Formula; Symmetry; Case; Theory; Remark; Result
amorphous In-Ga-Zn oxide (In:Ga:Zn = 3:1:2); -; "In atom (neighbours O at 2.12, 2.14, 2.17, 2.19, 2.25 and 2.36 Å; nearest metal Zn at 3.02 Å; 3.52 Å from the defect) at interstitial H (charge 0; as H on metal; nearest metals Zn at 1.7 Å, Zn at 1.9 Å, In at 2.7 Å, Ga at 3.1 Å and In at 3.3 Å)"; LAK on r2SCAN geometries; "a learned potential made the glass; the structure isn't a minimum in HSE06; the isotropic part lacks core polarization; this form is never the stable one in HSE06"; "A_iso(¹¹⁵In) -36.5 MHz; ¹¹⁵In A-tensor principal value (smallest by absolute value) -35.7 MHz; intermediate-magnitude principal value of the ¹¹⁵In hyperfine tensor -36.4 MHz; ¹¹⁵In hyperfine coupling tensor principal component (largest in magnitude) -37.3 MHz"
Si(100)-(2×1):H with one H on each dimer atom; -; "etch step (*Ge)2(*GeH)SiF + HF(g) + H2O(g) → (*Ge)(*GeH)SiF2 + *GeH + H2O(g) (HF breaking the Si-Ge back bond, with H2O as the proton's relay; Ge in place of three of the site's Si neighbours), 1.18 nm² slab cell"; RPBE//r2SCAN+rVV10; "r2SCAN+rVV10 missed its lab check on barriers; a higher saddle may lie on the way; the saddle covers only a later part of the step; the saddle covers only part of the step"; ETS − E_products(ads) 1.24 eV
amorphous InGaZnO4; -; "O atom (bonded to 2 Ga and 1 Zn; 3.66 Å from the defect) at an O vacancy holding one H (charge -1; as H on metal; the missing O was bonded to 1 In and 2 Zn; nearest metals Zn at 1.9 Å, In at 2.2 Å, Zn at 2.4 Å, Ga at 3.0 Å and Zn at 3.5 Å)"; LAK on r2SCAN geometries; "such values missed their lab check; a learned potential made the glass; metals trap two of the electrons, and in HSE06 such forms are almost never as stable as charge +1"; C_Q (e²qQ/h) of ¹⁷O 5.71 MHz
low quartz (SiO₂); -; germanium–oxygen complex (Ge(Si)–Oᵢ), charge +1, spin 1/2, about C1 symmetry, nucleus: Si with 4 O at 1.57 to 1.76 Å, 2.47 Å from the atom with the most spin; r2SCAN on HSE06 geometries; -; net spin within the atom's Voronoi cell -0.003 electrons
aqueous cleavage of the In-O bond of In(OH)2(H2O)-OSn(OH)3 (a cluster model of an oxide of In, Ga, Zn or Sn, such as IGZO or ITO) by F⁻; -; microsolvated by 3 extra waters, 1 mol/L etchant, metal binds the entering ligand first; r2SCAN-D4/SMD//B3LYP-D4; "this method missed its lab check; includes the metal's uptake of water; the metal may hold too few waters; forms with a further bridge, which can be much lower, were left out"; "G(reactant complex) − G(separated reactants) at 25 °C -97.4 kJ/mol; activation free energy from the separated reactants to the first transition state (In–F bond formation) at 25 °C -71.6 kJ/mol; relative Gibbs energy ΔG of the intermediate (bond uncleaved, incoming non-water group bound to the metal, 25 °C, separated reactants as zero) -110.7 kJ/mol; ΔG of TS2 vs. separated reactants (In–O cleavage, 25 °C) -76.8 kJ/mol; Gibbs free energy of the product complex relative to the separated reactants at 25 °C -89.1 kJ/mol"
alpha-Al₂O₃; R3̄c; gallium on the aluminum site (GaAl), charge +1, spin 1/2, about C1 symmetry, nucleus: O with 4 Al at 1.89 to 2.08 Å, 2.4 Å from the atom with the most spin; r2SCAN on HSE06 geometries; in a test radical the isotropic part was over 25% off the all-electron value; "¹⁷O A_iso -44.3 MHz; ¹⁷O axial hyperfine parameter b with A∥ = a + 2b -47.3 MHz"
AlMe2Cl adsorbed on Mo(110), with half a layer of O in threefold hollows (2×1); -; coverage 0.89 per nm², intact; r2SCAN+rVV10; at best metastable, as a reacted form is lower in r2SCAN+rVV10; "net QTAIM charge of the adsorbate 0.20 e; Φ(with adsorbate) − Φ(without adsorbate) -0.22 eV"
hydroxylated bixbyite Y₂O₃(111) surface bearing 3.1 bridging OH/nm², after 2.1 OH/nm² were substituted by Cl; -; reaction OH(surface) + 1/2 Cl2(g) → Cl(surface) + 1/2 O2(g) + 1/2 H2(g), 1.94 nm² slab cell; RPBE//r2SCAN+rVV10; not checked against measurements; avg. reaction energy, zero to current coverage 0.69 eV
the aqueous cleavage of the Mo-O bond of MoO2(OH)-OMoO2OH (a cluster model of MoO3) by F⁻; -; 3 further explicit waters, etchant at 1 mol/L, a path on which the metal first binds the new group; r2SCAN-D4/SMD//B3LYP-D4; "this method missed its lab check; the change with temperature is unreliable; the vibrations don't confirm a saddle; the metal has fewer neighbors than in many solids, so may react far more easily than its film; the metal may hold too few waters; ωB97M-V's barriers on metals are below measured ones; forms with a further bridge, which can be much lower, were left out"; log10 of the Eyring rate constant per bond (s⁻¹) at 80 °C and 1 M etchant 9.7
crystalline InGaZnO₄ (R3m) containing 7.7×10²⁰ cm⁻³ of substitutional Si on 6.25% of the In positions; -; ordered uncharged dopants in a crystal with separate gallium and zinc layers, r2SCAN-optimized lattice of the undoped material, spin-orbit effects ignored; TASK on r2SCAN geometries; not checked against measurements; "εF − εc for rigid undoped-host bands at matched electron concentration 0.918 eV; density of states at EF with the host bands unperturbed and EF shifted to give the same electron concentration 1.5e+21 per eV per cm³"
rutile-type TiO₂ with 2 substitutional Dy on the Ti sublattice and 1 vacancy on the O sublattice per 16-formula-unit cell; -; most favorable arrangement found, P1 symmetry, no external stress; r2SCAN+rVV10; "not checked against measurements; the rutile cell is partly reconstructed; the rutile cell can't hold a distortion that may lower it"; "effective coordination number (ECoN) of Dy 6; largest deviation of Dy from its ideal lattice site 0.34 angstrom; largest deviation of O from its ideal lattice site 0.43 angstrom"
SiC; F-43m; recoiling C atom, bonded to 4 Si, 184-atom cell at 0 K, kicked along [0.75 0.4 1], 54° from pointing at a bonded neighbour, on a line that passes 1.0 Å from the C atom 2.9 Å ahead, one trajectory after a recoil of 27.1 eV; r2SCAN molecular dynamics; -; "primary knock-on atom (PKA) kinetic energy Ek at a simulation time of 2.16 fs 25.21 eV; primary knock-on atom (PKA) kinetic energy Ek at a simulation time of 3.24 fs 23.42 eV; primary knock-on atom (PKA) kinetic energy Ek at a simulation time of 4.92 fs 20.66 eV; primary knock-on atom (PKA) kinetic energy Ek at a simulation time of 7.31 fs 17.65 eV; primary knock-on atom (PKA) kinetic energy Ek at a simulation time of 10.59 fs 14.01 eV; primary knock-on atom (PKA) kinetic energy Ek at a simulation time of 15.87 fs 8.16 eV"
β-Si3N4(0001) with 6.0 OH and 6.0 NH per nm²; -; reaction O-H* + HfCpCl3 → O-Hf(C5H5)Cl2* + HCl (HfCpCl3 = trichloro(cyclopentadienyl)hafnium), 1.50 nm² cell, gas at 10 Pa; transition-state theory on rev-vdW-DF2//r2SCAN+rVV10; "this method missed its lab check on sticking probabilities; includes a surface proton's move; the slab has a lower form"; "Arrhenius activation energy referenced to the adsorbed state at 250 °C 0.94 eV; common logarithm of the forward reaction rate coefficient (per second, from the adsorbed state) at 250 °C 4.0"
wurtzite Al₀.₇₅Sc₀.₂₅N(0001) capacitor with short-circuited Mo(110) electrodes; -; single-domain ordered alloy film of 8 cation planes, less abundant cation in zigzag chains, atomically sharp contacts to bcc molybdenum strained to the film; r2SCAN+rVV10; "not checked against measurements; the electrode is strained by up to 6.3%"; E⊥ in the film (normal to the film plane, negative if opposing P) 4.6 MV/cm
added Ag atom in a-SiO₂; -; charge state 0, averaged over cells; r²SCAN; a learned potential made the glass; "QTAIM charge of Ag at the transition state of migration 0.17 e; total magnetization at the diffusion saddle point 1 Bohr magnetons; distance between Ag and the closest neighboring atom in the activated state of migration 2.53 angstrom; strain energy of the amorphous host at the migration saddle point 0.48 eV"
the gas-phase dissociative ionization e⁻ + BOCl → BO⁺ + Cl + 2 e⁻; -; -; B2GP-PLYP-D3(BJ)//ωB97X-D3(BJ); not checked against measurements; 0 K thermochemical threshold energy 18.15 eV